Computed values

Compound, Space group, System, expt., Functional, Result
α-OsP₄, "P2₁/c, #14", -, "OsP4 (h, triclinic, P-1): band gap = 0.6 eV (powder, 450 to 500 K, thermal gap, twice the resistivity activation energy, resistivity vs temperature)", HSE06@PBE, theoretical smallest direct gap 1.750 eV
AlB₃N₄, "P4̄3m, #215", -1.5% uniaxial strain along [110], -, GFN1-xTB (tight binding), total energy per atom referenced to zero strain 2.470 meV/atom; stress along the uniaxial loading direction (positive for tension) -7.369 GPa